{"compound": "NaBiS2", "space_group": "R-3m", "system": "(11-20) surface, 16.1 Å film", "method": "revPBE+D3(BJ)", "ionization energy [eV]": 4.7}
{"compound": "β-Si3N4", "space_group": "P63/m", "system": "(0001) surface, 7.3 Å film", "method": "HSE", "calculated VBM–CBM gap [eV]": 3.2, "measured": "bulk Si3N4 (amorphous): band gap = 5.0 eV (stoichiometric)"}
{"compound": "hexagonal ZrWC2", "space_group": "P-6m2", "method": "GGA-PBEsol", "remark": "without LO-TO splitting", "top zone-centre optical mode [1/cm]": 747}
{"compound": "hexagonal gallium(II) selenide(11-20) surface", "space_group": "P63/mmc", "system": "5.7-Å-thick slab", "method": "GGA-PBE", "DOS within ~0.4 eV of E_F [states/eV per atom]": 0.310}